Computed values

Formula & Symmetry & Functional & Mean E_vac for a set of vacancies [eV] \\
\hline
PuAl3 & Pm-3m & DFT-r2SCAN & 1.57 \\
Ta2MnFe3 & P63/mmc & DFT-r2SCAN & 2.43 \\
V₇Si & I4/mmm, No. 139 & DFT-r2SCAN & 1.21 \\
LaRhIn2 & Cmcm & DFT-r2SCAN & 1.14 \\
ZnZr₆N₄ & Cmcm, No. 63 & DFT-r2SCAN & 1.30 \\
La₅Ge₂Bi₂ & Cmce, No. 64 & r2SCAN+rVV10 & 1.37 \\
GdCoSi & Pnma, No. 62 & DFT-r2SCAN & 1.76 \\
Y₃Au₄Si₄ & Immm, No. 71 & DFT-r2SCAN & 1.33 \\
NiIr₃Sb₈ & P2/m, No. 10 & DFT-r2SCAN & 2.31 \\
Fe₂Zn₃ & I4/mmm, No. 139 & DFT-r2SCAN & 0.66 \\
ScCu₂Zn & P6₃/mmc, No. 194 & DFT-r2SCAN & 1.48 \\
B82-Zr₂Al & P6₃/mmc, No. 194 & DFT-r2SCAN & 2.14 \\
Y₂CdGe₂ & P4/mbm, No. 127 & DFT-r2SCAN & 1.58 \\
Sc₅Ge₄ & Pnma, No. 62 & DFT-r2SCAN & 1.65 \\
NaLi₆Au₅ & Immm, No. 71 & DFT-r2SCAN & 0.33 \\
Ca2Ni3Si5 & Ibam & DFT-r2SCAN & 1.54 \\